First-principles data

Compound  Case  Functional  Remark  Adsorption energy (negative if bound) [eV]
adsorbed O$_{3}$ on a-Si$_{2}$N$_{2}$O with coverages of 1.7 nm⁻² NH$_{2}$, 3.4 nm⁻² OH and 3.4 nm⁻² NH  0.85 intact molecules per nm²  RPBE-D3//r2SCAN+rVV10  not checked against measurements; the gap nearly closes, so it's sensitive to the cell and method; one small patch, and a learned potential made the glass; the surface is metastable, as it has a lower form; at best metastable, as a reacted form is lower in r2SCAN+rVV10  -0.42